Computed values

According to DFT (LDA), ScLiO2 [P6_3/mmc, no. 194] has an electron effective mass of 0.59 mₑ.

At the PET-OMat-S (machine-learned potential) level, Ba5In [P4/mmm, no. 123] (+2% uniaxial strain parallel to [100]) shows a volume per atom of 56.7 Å³ per atom.